Calculated properties

Q: What does LAK on r²SCAN geometries give for an O atom (bonded to 3 In at 2.08 to 2.16 Å) in amorphous In-Ga mixed oxide with a molar In-to-Ga ratio of 3:1 (defect-free, melt-quenched sample 7) (remark: such values missed their lab check; a learned potential made the glass)?
A: The quadrupole coupling C_Q of ¹⁷O is 4.22 MHz.

Q: What does DFT-r2SCAN give for a complex of a Mg-for-Si substitution and a C antisite on the Si site (MgSi–CSi) in 4H-silicon carbide (4H polytype, charge -2, C1 symmetry, atom: the defect's C, with 4 C as neighbours)?
A: The on-site force constant (stiffest axis, with all other atoms held) is 24.9 eV/Å², the on-site force constant (middle axis, with all other atoms held) is 20.1 eV/Å² and the on-site force constant (softest axis, with all other atoms held) is 19.7 eV/Å².

Q: What does DFT-PBEsol give for the band of the antisymmetric N-C stretch of CH3 bonded to N (mixed with the rock of CH3 bonded to N; the higher in wavenumber of 2 such; 2 modes per cell) at the reacting site after the step Hf(NMe2)4 → Hf(NMe2)3* + NMe2* on GaN(10-10), clean surface (simulation cell of 1.0 nm²) (remark: the product may have lower forms)?
A: The harmonic wavenumber (intensity-weighted mean) is 1140 cm-1.

Q: What does r²SCAN with HSE06 band edges give for Ru on Si's site in HfSiO4 (space group I41/amd) (in the growth that favours it most, with chemical potentials relative to the elements of -1.39 eV for Ru and -7.1 eV for Si) (remark: not checked against measurements)?
A: The formation energy with Fermi level in mid gap is 3.23 eV.

Task: estimate the DFT-r2SCAN result for monoclinic (P21/c) HfO2 with Sr on 6.25% of the cation sites and Ta on 12.5% of the cation sites (stress-free, one quasi-random Hf26Ta4Sr2O64 cell) (remark: not checked against measurements).
Answer: energy relative to the polar Pca21 phase -69.3 meV per formula unit

Task: estimate the r²SCAN-D4/SMD//B3LYP-D4 result for the wet chemical oxidation of the Si-Si bond in silicon (cluster model SiH2(OH)-SiH3) by aqueous ClO⁻ (3 addl. explicit H2O, 1 M etchant, alt. path (not lowest found), stepwise oxidation) (remark: this method missed its lab check; only the oxidant's O transfer was searched, and its Cl transfer may be much faster).
Answer: Gibbs energy barrier at 25 °C (largest rise from the reactants or any minimum reached first) 32.1 kJ/mol

Task: estimate the r²SCAN on HSE06 geometries result for a complex of an In-site vacancy and a S-for-P substitution (VIn–SP) in cubic indium(III) phosphide (space group F-43m, No. 216) (charge 0, spin 1, about Cs symmetry, nucleus: S with 3 In at 2.54 to 2.55 Å, part of the defect, 4.33 Å from the atom with the most spin) (remark: the ground state is unsure; the isotropic part lacks core polarization).
Answer: isotropic ³³S hyperfine coupling a 0.77 MHz and axial ³³S hyperfine coupling b (A∥ = a + 2b) 0.36 MHz

Task: estimate the transition-state theory on r²SCAN+rVV10 result for the reaction C2H5* + H* → C2H6(g) (recombinative desorption) at two neighbouring top atoms (In-C2H5 and In-H) on H/InN(0001), with the reaction site excluded from the H coverage (θ_H = 0.75 ML, cell area 1.30 nm²) (remark: this method missed its lab check on barriers).
Answer: log10 of the rate constant of crossing the barrier in s⁻¹ (400 °C) 0.4, log10 of the rate constant of crossing the barrier in s⁻¹ (550 °C) 2.8 and log10 of the rate constant of crossing the barrier in s⁻¹ (700 °C) 4.4

Q: What does harmonic transition-state theory on rev-vdW-DF2 give for the reaction SiOC(CH3)(CHC(CH3)(O))* → acac* + Si* on Ir(100) (acac: acetylacetonate) (remark: this method missed its lab check on barriers; the barrier may be too low, as DFT didn't follow the whole path)?
A: The log10 of the forward rate constant in s⁻¹ (200 °C) is 7.0, the log10 of the forward rate constant in s⁻¹ (300 °C) is 8.0, the log10 of the forward rate constant in s⁻¹ (400 °C) is 8.7 and the log10 of the backward rate constant in s⁻¹ (300 °C, per site at unit coverages) is 6.0.

Q: What does harmonic transition-state theory on RPBE//rev-vdW-DF2 give for the reaction SiH2I2* → SiHI2* + H* on Si-terminated IrSi(011) (axes b < a < c) precovered with 2.5 CH2CHCH2 per nm² (1.57 nm² cell) (remark: the layer rearranges into a higher form than its reference, and a lower one may exist)?
A: The log10 of the backward rate constant in s⁻¹ (300 °C, per site at unit coverages) is -4.6.

Q: What does DFT-r2SCAN give for an O atom (bonded to 1 In, 2 Ga and 1 Zn; 3.47 Å from the defect) at interstitial H (charge +1; as a hydroxyl; nearest metals Ga at 2.4 Å, Zn at 2.6 Å, Ga at 2.7 Å, Ga at 3.3 Å and In at 3.4 Å) in amorphous oxide with a metal composition of In:Ga:Zn = 1:2:1 (remark: such values missed their lab check; a learned potential made the glass)?
A: The quadrupole coupling C_Q of ¹⁷O is 2.68 MHz and the field-gradient asymmetry η is 0.72.

Q: What does r²SCAN+rVV10 give for α-MoO3(010) (initially bare) at a coverage of 5.4 HCl/nm² (cell area 1.29 nm²) (remark: a rebuilt layer, which a real surface needn't reach; the slab may be too thin)?
A: The number of broken back bonds in the cell is 7.

Q: What does LDA on r²SCAN+rVV10 geometries give for a free-standing (010) film of 2 cation layers cut from polar orthorhombic (Pca21) HfO2 (polar axis c, bare) (remark: not checked against measurements; it may have no barrier to the lower form; only metastable)?
A: The surface energy (mean of both faces) is 2.01 J/m², the energy relative to the bulk monoclinic (P21/c) phase is 1697.9 meV per cation and the magnitude of the difference between its faces' vacuum levels is 0.01 eV.

Q: What does rev-vdW-DF2 give for CHCHC adsorbate on Al/Cu-terminated η2-CuAl(001) slab (axes b < c < a)?
A: The shortest bond from adsorbate C to surface Cu is 1.97 Å, the shortest bond from adsorbate C to surface Al is 1.95 Å, the longest C-C bond length within the adsorbate is 1.47 Å and the C-H bond length within the adsorbate is 1.10 Å.

Task: estimate the DFT-PBEsol result for wurtzite Al0.75Sc0.25N with 8.33% Mg and 8.33% Zr on the cation sublattice (zero stress, single Al28Sc12Zr4Mg4N48 SQS, homogeneous polarization switching via the nonpolar h-BN-like phase) (remark: not checked against measurements).
Answer: switching barrier 28.7 meV per formula unit, energy of the reversed state relative to the start, with the dopants left in place 4.6 meV per formula unit and spontaneous polarization (half the charge switched along c) 100.4 μC/cm²

Task: estimate the RPBE//rev-vdW-DF2 result for the elementary step N2H4* → NH2NH* + H* on O-covered Ru(10-15) with 8.9 preadsorbed O atoms per nm² (A = 1.35 nm²) (remark: not checked against measurements; the layer rearranges into a higher form than its reference, and a lower one may exist; the search may have missed a lower arrangement of the layer).
Answer: reaction energy (each species adsorbed separately) 0.65 eV

Task: estimate the DFT-PBEsol result for a (110) superlattice of perovskite SrTiO3 and SrHfO3 (1 and 3 cation planes in turn, stress-free, space group P21, pseudocubic axes a ≤ b, single domain at 0 K and fixed strain) (remark: not checked against measurements; the cell is polar, so this may be a frozen ferroelectric's response; omits the quantum motion that keeps real SrTiO3 non-polar).
Answer: lowest principal static permittivity 28.8, middle principal static permittivity 35.9 and highest principal static permittivity 40.7

Q: What does TASK on r²SCAN geometries give for germanium-doped GaP (F-43m) with a dopant concentration of 3.9×10²⁰ atoms/cm³ (1.56% of the phosphorus replaced) (neutral dopants arranged periodically, fixed undoped r2SCAN cell, without spin-orbit interaction) (remark: the same calculation in HSE06 missed its lab check)?
A: The calculated change in the band gap on doping (between the host-like band edges) is -0.139 eV.

Task: estimate the LAK with a full core hole on r²SCAN geometries result for an O atom (neighbours Ga at 1.83 Å (which has 4 O), Ga at 1.85 Å (4 O), Zn at 1.96 Å (4 O)) in amorphous oxide with a metal composition of In:Ga:Zn = 1:3:2 (defect-free, melt-quenched sample 7, broadened by 1 eV, energy scale aligned to the experimental peak of ZnO) (remark: not checked against measurements; a learned potential made the glass).
Answer: peak cross-section of the O K-edge absorption (1st of 2 peaks) 1.24 Mb and peak cross-section of the O K-edge absorption (2nd of 2 peaks) 0.91 Mb

Q: What does harmonic transition-state theory on r²SCAN+rVV10//rev-vdW-DF2 give for the reaction Ni(CH2CHCH2)(Cp)* → Ni(Cp)* + CH2CHCH2* on Ni/Si-terminated NiSi(111) precovered with 2.6 N(CH3)2 per nm² (1.16 nm² cell) (remark: the same calculation in rev-vdW-DF2 missed its lab check on clean surfaces' barriers; the layer rearranges into a higher form than its reference, and a lower one may exist; the barrier may be too high, as the path starts above the reactants' lowest state; may be too fast, as any rise to the separated fragments isn't counted)?
A: The log10 of the forward rate constant in s⁻¹ (200 °C) is 2.7, the log10 of the forward rate constant in s⁻¹ (300 °C) is 4.6 and the log10 of the forward rate constant in s⁻¹ (400 °C) is 5.9.

Q: What does r²SCAN+rVV10 give for (Zn, F) co-doped anatase TiO2 (1 Zn_Ti + 2 F_O in 16 f.u.) (lowest-energy configuration found, relaxed to zero stress, space group P-4m2) (remark: not checked against measurements)?
A: The shortest lattice constant is 3.788 Å, the middle lattice constant is 3.788 Å, the longest lattice constant is 9.533 Å, the volume per formula unit is 34.20 Å³ and the largest displacement from an ideal site is 0.25 Å.

Task: estimate the DFT-HSE06 result for a complex of a Li-for-Al substitution and a B-for-Al substitution (LiAl–BAl) in 2H-aluminum nitride (charge 0, spin 1, about C1 symmetry, nucleus: Li with 4 N at 1.89 to 2.33 Å, part of the defect, 2.33 Å from the atom with the most spin).
Answer: net p spin on the atom (in its PAW sphere) 0.006 electrons

Q: What does harmonic transition-state theory on rev-vdW-DF2 give for the reaction Ni(CH2CHCH2)(Cp)* → Ni(CH2CHCH2)* + (Cp)* on Si-terminated NiSi2(111) precovered with 5.2 H per nm² (1.15 nm² cell) (remark: this method missed its lab check on clean surfaces' barriers; DFT didn't follow the whole path; may be too fast, as any rise to the separated fragments isn't counted)?
A: The log10 of the forward rate constant in s⁻¹ (200 °C) is 8.4, the log10 of the forward rate constant in s⁻¹ (300 °C) is 9.4, the log10 of the forward rate constant in s⁻¹ (400 °C) is 10.1 and the log10 of the reaction probability per collision from the gas (300 °C, if the layer doesn't block it) is 0.0.

Task: estimate the PBEsol on rescaled r²SCAN geometries result for a free-standing 0.74 nm diameter [2-1-10] nanowire of Al3Cu2 (space group P-3m1, No. 164) (12 atoms per unit cell, composition Al7Cu5) (remark: this method missed its lab check on elements' work functions; partly reconstructed from the ideal cut; may not be converged in k-points).
Answer: work function 4.25 eV